Computed values

When Cr3 Sn2 V3 [R32, no. 155] is calculated with DFT (r2SCAN), the partial DOS of V 3d states at E_F per eV and V atom is 0.48, the partial DOS of Cr 3d states at E_F per eV and Cr atom is 0.24, the partial DOS of Sn 5s states at E_F per eV and Sn atom is 0.016 and the partial DOS of Sn 5p states at E_F per eV and Sn atom is 0.11.

We ran DFT (r2SCAN) on Cu1 In2 Sr1 [Cmcm, no. 63] and found that its ε_1 at 633 nm is 0.22 and its ε_2 at 633 nm is 21.

When Al1 Ga3 Pt2 Sc2 [Cm, no. 8] is calculated with DFT (r2SCAN), the interband ε_2 at 3 eV is 13 and the interband ε_2 at 5 eV is 8.8.

When Cs1 Cu3 Lu2 Se5 [Cmcm, no. 63] is calculated with DFT (r2SCAN), the cesium electric field gradient (V_zz) is 8.45 ×10²¹ V/m², the quadrupole asymmetry parameter for cesium is 0.50, the Cs NQCC (absolute value) is 0.701 MHz, the highest pure quadrupole resonance frequency of cesium is 0.146 MHz, the lutetium electric field gradient (V_zz) is -5.94 ×10²¹ V/m² and the quadrupole asymmetry parameter for lutetium is 0.44.

When Co1 Ga1 Ge2 [Cmcm, no. 63] is calculated with DFT (r2SCAN), the unscreened plasma energy of the conduction electrons is 3.54 eV, the lowest principal unscreened plasma frequency is 2.77 eV, the first (lowest) plasmon energy is 18.11 eV, the α_s (opaque sample) is 43 %, the T_vis of a 10 nm film is 15 % and the spectral width of the hyperbolic regime is 0.00 eV.

We ran hybrid DFT (HSE06) on C7H9Cl4Hg2NO [P-1, no. 2] and found that its calculated electronic band gap is 4.13 eV.

When Ga2 Pb1 S2 Se2 [Cccm, no. 66] is calculated with r²SCAN+rVV10, the energy above the convex hull is 16 meV/atom, the atomization energy per atom is 3.71 eV per atom, the crystal density is 5.48 g/cm^3 and the formation energy per atom including spin-orbit coupling is -0.707 eV per atom.

We ran DFT (r2SCAN) on Ag1 Ir1 Sr3 [C2/m, no. 12] and found that its absolute local spin moment on Ir including SOC is 0.23 μB and its total spin moment M_spin with spin–orbit coupling (SOC) is 0.18 μB per formula unit.

We ran DFT (r2SCAN) on Ti1 V7 [R-3m, no. 166] and found that its volume per atom is 14.1 Å³/atom.

When Li2La2Ge3 [Cmcm] is calculated with DFT (r2SCAN), the electron occupation of the 4p subshell per germanium atom is 3.1 and the occupied Ge 4p band centre relative to E_F is -2.14 eV.

When tavorite LVPF is calculated with r²SCAN+U shifted to the HSE06 gap, the c-axis refractive index at 589 nm is 1.64, the principal refractive index at 589 nm (37° from b) is 1.74 and the index of refraction at 52° to the a-axis for a wavelength of 589 nm is 1.77.

When Mn2AmCmO6 [Pmn21, no. 31] is calculated with r²SCAN+U, the manganese electric field gradient (V_zz) is -0.80 ×10²¹ V/m², the quadrupole asymmetry parameter for manganese is 0.47, the Mn NQCC (absolute value) is 6.36 MHz and the highest pure quadrupole resonance frequency of manganese is 1.84 MHz.

We ran DFT (r2SCAN) on Ca2 Ga3 Ge1 Pt4 [P-4m2, no. 115] and found that its ε_1 at 633 nm is -13 and its ε_2 at 633 nm is 17.

We ran DFT (r2SCAN) on PtCrPaO6 [P-31c] and found that its mean Bader basin volume V_Bader of Pt is 12.5 Å3, its mean Bader basin volume V_Bader of Cr is 8.0 Å3, its mean Bader basin volume V_Bader of Pa is 15.2 Å3 and its mean Bader basin volume V_Bader of O is 11.6 Å3.

When Al3 Au1 Y3 [C2/m, no. 12] is calculated with DFT (r2SCAN), the mean Bader basin volume V_Bader of Y is 17.9 Å3, the mean Bader basin volume V_Bader of Au is 34.6 Å3 and the mean Bader basin volume V_Bader of Al is 25.3 Å3.

We ran DFT (r2SCAN) on niobium hemicarbide [Pnnm, no. 58] and found that its interband ε_2 at 0.5 eV is 46, its interband ε_2 at 0.75 eV is 41, its interband ε_2 at 1 eV is 35, its interband ε_2 at 1.25 eV is 30, its interband ε_2 at 1.5 eV is 27 and its interband ε_2 at 2 eV is 20.

We ran DFT (r2SCAN) on RbF·H2O [Pnma, no. 62] and found that its B_0 is 22 GPa.

When NiTi4O4(PO4)4 [P21/c] is calculated with r²SCAN+U, the nickel electric field gradient (V_zz) is -4.84 ×10²¹ V/m², the quadrupole asymmetry parameter for nickel is 0.88, the Ni NQCC (absolute value) is 19.0 MHz and the highest pure quadrupole resonance frequency of nickel is 10.6 MHz.

We ran r²SCAN+U on Ca2FeCrO5 [Pnma] and found that its E(VB) − E(VB−1) in the spin channel of the valence-band maximum is 0.00 eV.

When Au1 Li3 Se2 [Ibam, no. 72] is calculated with DFT (r2SCAN), the volume per atom is 19.5 Å³/atom.

We ran DFT (r2SCAN) on Cu3 F3 Mo1 O3 [R3, no. 146] and found that its molybdenum electric field gradient (V_zz) is 5.07 ×10²¹ V/m², its quadrupole asymmetry parameter for molybdenum is 0.00, its Mo NQCC (absolute value) is 2.70 MHz, its highest pure quadrupole resonance frequency of molybdenum is 0.810 MHz, its oxygen electric field gradient (V_zz) is -1.96 ×10²¹ V/m² and its quadrupole asymmetry parameter for oxygen is 0.65.

When Au1 La1 Y1 Zn1 [F-43m, no. 216] is calculated with DFT (r2SCAN), the lightness in the CIE L*a*b* color space is 76, the a* (CIELAB colour) is 5, the colour coordinate b* is -4 and the colour coordinate C* (CIELAB) is 6.

We ran DFT (r2SCAN) on La2RuIn8 [P4/mmm] (remark: metallic, and in good metals electrons carry most of the heat) and found that its K/μ is 1.64, its speed of sound (longitudinal) is 3.92 km/s, its v_t is 2.27 km/s, its Debye velocity is 2.52 km/s, its Debye temp. is 256 K and its minimum phonon thermal conductivity is 0.55 W m⁻¹ K⁻¹.

When Ge1 In1 Pd6 Sr2 [C2/m, no. 12] is calculated with DFT (r2SCAN), the unscreened plasma energy of the conduction electrons is 3.41 eV, the lowest principal unscreened plasma frequency is 2.97 eV, the first (lowest) plasmon energy is 9.27 eV, the α_s (opaque sample) is 45 %, the T_vis of a 10 nm film is 26 % and the spectral width of the hyperbolic regime is 0.00 eV.

We ran DFT (r2SCAN) on Pd6 Pt1 Sc2 [Fmmm, no. 69] and found that its Sc–Pd nearest-neighbor distance is 2.69 angstrom and its Sc–Pt nearest-neighbor distance is 2.73 angstrom.

We ran DFT (r2SCAN) on Ca3 Rh4 Sb4 [Immm, no. 71] and found that its formation energy per atom is -0.81 eV per atom.

When C13H11NO3S [P-1, no. 2] is calculated with r²SCAN+rVV10, the volume per atom is 9.8 Å³/atom.

When La1 Ru1 Zn4 [Pmma, no. 51] is calculated with DFT (r2SCAN), the formation energy per atom is -0.28 eV per atom.

When Ba3Mn2PtO9 [R-3m] is calculated with DFT (r2SCAN), the Neel temperature is 98 K.

We ran DFT (r2SCAN) on F6 Rb1 Sc1 Tl2 [P21/c, no. 14] and found that its calculated minimum direct band gap is 5.03 eV and its calculated E_gap with SO coupling is 4.81 eV.

We ran r²SCAN+U on Ag2 Fe1 Ga1 O4 [P-3m1, no. 164] and found that its electron density-of-states effective mass is 0.48 m_0, its electron effective density of states (Nc) at 300 K is 8.4e+18 cm⁻³, its separation between the lowest conduction band and the next one of the same spin is 0.37 eV, its hole effective mass m_h* is 3.8 m_0, its density of states effective mass of holes is 8.2 m_0 and its 300 K effective density of valence-band states N_V is 5.9e+20 cm⁻³.

When Cu1 Rh1 Ta1 [Imm2, no. 44] is calculated with DFT (r2SCAN), the interband ε_2 at 3 eV is 23 and the interband ε_2 at 5 eV is 13.